Calculated properties

amorphous InGaO_x (In/Ga = 1/2), O atom (neighbours Ga at 2.02 Å (which has 5 O), Ga at 2.04 Å (5 O), In at 2.17 Å (5 O), In at 2.24 Å (5 O); 2.66 Å from the defect) at an O vacancy holding one H (charge -1; as H on metal; the missing O was bonded to 3 In and 1 Ga; nearest metals Ga at 1.8 Å, In at 2.2 Å, In at 2.4 Å, In at 2.7 Å and Ga at 2.8 Å)
functional: r²SCAN
remark: not checked against measurements; a learned potential made the glass; metals trap two of the electrons, and in HSE06 such forms are almost never as stable as charge +1; includes a lasting rearrangement of the glass; without the cell's charged background, about 0.2 eV higher per unit of positive charge; with the core hole its sign may differ
initial-state O 1s binding-energy shift (relative to its element's mean in the defect-free film): 0.66 eV
initial-state O 1s binding-energy shift (relative to the same atom without the defect): 0.57 eV

barium titanate in P4mm, tetragonal perovskite, [111] uniaxial tensile stress, remaining stresses relaxed to zero
functional: r²SCAN
remark: in r2SCAN the structure is unstable, or nearly so, even before it's strained; the structure may change to another form before the highest stress
volume change (at 8.4% tensile strain): 7.5 %
volume change (at 8.8% tensile strain): 8.0 %
volume change (at 10% tensile strain): 9.3 %
volume change (at 11.2% tensile strain): 10.8 %
volume change (at 11.9% tensile strain): 11.5 %
volume change (at 12.5% tensile strain): 12.3 %